{"formula": "Zr4CoPd", "sg": "I422", "case": "(332) surface", "xc": "r2SCAN meta-GGA", "workfunction [eV]": 3.83}
{"formula": "orthorhombic In5SnSb3Te(111) surface", "sg": "C2221", "xc": "r2SCAN+rVV10", "γ_surf [J m-2]": 0.56}
{"formula": "tetragonal ordered InAs0.5P0.5", "sg": "P-4m2", "case": "Na in an interstitial position", "xc": "a hydrogen-like model (on r2SCAN+rVV10's band mass)", "remark": "a hydrogen-like estimate", "donor ionisation energy (EC − ED) [eV]": 0.00, "energy separation between the deepest defect level and the nearest band edge [eV]": 0.00}
{"formula": "tetragonal MgHgSn2P4(110) surface", "sg": "I-4", "xc": "r2SCAN+rVV10", "semilocal ionization energy [eV]": 5.47, "electron affinity (semilocal DFT) [eV]": 4.48}
{"formula": "CuSbTe", "sg": "C2/m", "xc": "optB86b-vdW", "V/N [Å3/atom]": 27.6}
{"formula": "monoclinic Gd3BiO3", "sg": "C2/m", "xc": "r2SCAN meta-GGA", "ρ [g/cm3]": 8.81, "energy relative to competing phases [meV atom⁻¹]": 8, "E_coh [eV per atom]": 6.23}
{"formula": "orthorhombic Ba2Ta2O7", "sg": "Cmcm", "xc": "HSE06 hybrid DFT", "calculated electronic band gap [eV]": 4.50}
{"formula": "orthorhombic Ba2CuS3", "sg": "Pnma", "xc": "r2SCAN meta-GGA", "enthalpy of formation [eV per atom]": -1.69}
{"formula": "orthorhombic LiFeSnO4", "sg": "Imma", "xc": "HSE06 hybrid DFT", "enthalpy of formation [eV per atom]": -1.79}
{"formula": "tetragonal ordered Mg0.6Cd0.4Se", "sg": "I-4m2", "xc": "derived from a search for surface states (r2SCAN+rVV10)", "remark": "may differ on a face or cut of like energy", "bulk bandgap retention at the surface with a semilocal functional [%]": 95}
{"formula": "ScGaO3", "sg": "P63cm", "xc": "r2SCAN meta-GGA", "ρ [g/cm3]": 4.97, "energy relative to competing phases [meV atom⁻¹]": -1, "E_coh [eV per atom]": 6.05}
{"formula": "trigonal Bi4SnTe7", "sg": "P-3m1", "xc": "r2SCAN+rVV10", "bulk modulus B [GPa]": 32}
{"formula": "monoclinic Ra5ScO6", "sg": "C2/m", "xc": "r2SCAN meta-GGA", "magnetization M [Bohr magnetons per atom]": 0.00}
{"formula": "cubic Ce3GaN", "sg": "Pm-3m", "xc": "r2SCAN meta-GGA", "calculated electronic band gap [eV]": 0.00}
{"formula": "monoclinic Ti2CuSi2(20-1) surface", "sg": "C2/m", "xc": "r2SCAN meta-GGA", "γ_surf [J m-2]": 1.85}
{"formula": "hexagonal Ni2Sn", "sg": "P63/mmc", "case": "Cl in an interstitial position", "xc": "r2SCAN meta-GGA", "remark": "for that concentration alone, with the framework broken", "single-atom chlorine binding energy in the host [eV]": -2.31}
{"formula": "AgMg2InSe4", "sg": "Cm", "case": "(11-2) surface", "xc": "r2SCAN+rVV10", "γ_surf [J m-2]": 0.57}
{"formula": "Ca7AuNb8F48", "sg": "P-1", "xc": "r2SCAN meta-GGA", "ρ [g/cm3]": 3.00, "energy relative to competing phases [meV atom⁻¹]": 86, "E_coh [eV per atom]": 5.23, "DOS at the Fermi level [per eV per atom]": 0.33}
{"formula": "cubic TiV2O4", "sg": "Fd-3m", "case": "face: (1 0 0)", "xc": "r2SCAN+rVV10", "minimum surface energy among terminations of the (100) plane [J m-2]": 1.57}
{"formula": "Zn2GeSiN4", "sg": "P21", "xc": "r2SCAN+rVV10", "V/N [Å3/atom]": 10.8}
{"formula": "orthorhombic CaPdSn", "sg": "Pnma", "xc": "r2SCAN meta-GGA", "magnetization M [Bohr magnetons per atom]": 0.00}
{"formula": "suolunite (Ca2Si2O5(OH)2·H2O)", "sg": "Fdd2", "case": "(110)-oriented surface", "xc": "r2SCAN meta-GGA", "γ_surf [J m-2]": 0.69}
{"formula": "C2F6", "sg": "C2/m", "case": "interstitial Cl", "xc": "the study of a defect in DD-RSH-CAM (with r2SCAN+rVV10's lattice and size correction)", "depth of the defect donor level below the conduction band edge (DD-RSH-CAM functional) [eV]": 12.15, "defect acceptor level above the VBM (DD-RSH-CAM) [eV]": 9.09, "deepest defect level from the nearest band edge (DD-RSH-CAM) [eV]": 6.76}
{"formula": "orthorhombic ScGaTe3", "sg": "Cmc21", "xc": "the study of doping limits (r2SCAN+rVV10, against HSE06's band edges)", "EC − EF at the n-type doping limit [eV]": -0.10, "EF − EV at the p-type doping limit [eV]": -0.38}
{"formula": "Au(SO2)(AsF6)", "sg": "P21/c", "xc": "r2SCAN meta-GGA", "elastic shear modulus [GPa]": 4, "Young modulus [GPa]": 9}
{"formula": "monoclinic TaTeCl9", "sg": "C2/c", "case": "Zr atom occupying a Ta lattice site", "xc": "r2SCAN+rVV10, against HSE06's band edges", "acceptor level above the VBM [eV]": 1.70, "energy separation between the deepest defect level and the nearest band edge [eV]": 1.70}
{"formula": "rhombohedral Sr6MgHf(BO3)6", "sg": "R-3", "xc": "r2SCAN meta-GGA", "bulk modulus B [GPa]": 84}
{"formula": "cubic ScHf6N8", "sg": "Fm-3m", "case": "C in an interstitial position", "xc": "r2SCAN meta-GGA", "single-atom carbon binding energy in the host [eV]": -4.25, "relaxation volume of one C interstitial [Å³]": 11.8, "change in the cell's net magnetic moment due to a single carbon interstitial [Bohr magnetons]": 0.00}
{"formula": "ZnSc2O4", "sg": "Fd-3m", "xc": "r2SCAN meta-GGA", "ρ [g/cm3]": 4.38, "energy relative to competing phases [meV atom⁻¹]": 41, "E_coh [eV per atom]": 6.17}
{"formula": "AgSc7B24O48", "sg": "C2", "xc": "PBE0", "remark": "the magnetic order is undecided", "magnetization M [Bohr magnetons per atom]": 0.03}
{"formula": "monoclinic La2Pd2Al(110) surface", "sg": "C2/c", "xc": "r2SCAN meta-GGA", "workfunction [eV]": 2.33}
{"formula": "orthorhombic BaTeS3(210) surface", "sg": "Pnma", "xc": "r2SCAN meta-GGA", "γ_surf [J m-2]": 0.25}